monoclinic Be₃ZnO₃Se (Pm) (under uniaxial strain of -1.5% in the [100] direction) was studied in DFT (PBEsol), where its average volume per atom equals 11 A^3/atom.